First-principles data

| compound | space group | system | functional | valence band maximum below the vacuum level [eV] |
|---|---|---|---|---|
| BaAuSbTe₃ | P2₁/m | (010) surface, 6.7 Å thin film | DFT (PBEsol) | 4.25 |